1. regular Si atom (as a self-trapping site) near the interface of SiO2 on the polar faces of 4H-SiC, 1.4 Å inside the a-SiO$_2$ layer, measured from interface 1 with the Si-face (0001) of 4H-SiC, site bonded to 4 O atoms: r2SCAN (remark: one site in one model; shallow levels aren't counted) stable net charge throughout the forbidden gap of the 4H polytype of SiC 0.00 e